First-principles data

atomic O on the Si-terminated MnP-type RhSi(011) surface, axes b < a < c, the most weakly bound atom of an adsorbed layer of 5.1 O atoms/nm² (4 per cell), with the others left on the surface, most stable site by rev-vdW-DF2 (remark: metastable, as a structure with a displaced host atom lies lower) → lowest of the three vibrational frequencies of O (host atoms fixed) 342 cm^-1, middle of the three vibrational frequencies of O (host atoms fixed) 392 cm^-1, O vibrational frequency (highest of three modes, frozen lattice) 653 cm^-1
the transition state for diffusion of O into the N-terminated ε-TaN(10-11) surface, 1.2 O atoms/nm², between its most stable site up to 2.15 Å deep and that 2.15 to 4.3 Å deep by rev-vdW-DF2 (remark: the saddle leads to a state with a displaced host atom) → lower of the two O vibrational frequencies perpendicular to the path (host atoms fixed) 450 cm^-1, frozen-host vibration frequency of the oxygen atom for the harder of its two modes transverse to the path 682 cm^-1